Calculated properties

r2SCAN+rVV10 predicts that copper platinum gold sulfide (CuPt2AuS3) (#74) has a calculated energy gap of 1.1 eV. r²SCAN gives aluminum triazide (Al(N3)3) (#148) a cell volume per atom of 20 Å³/atom. r²SCAN gives anti-Ruddlesden-Popper Ca4P2O a ρ of 2.61 g/cm³, a formation energy ΔEcp relative to the most competing phases of -34 meV per atom and an E_coh of 4.47 eV/atom. PBE predicts that gadolinium tantalum nitride (GdTaN2) (#194) has a magnetization M of 0.0 μB per atom.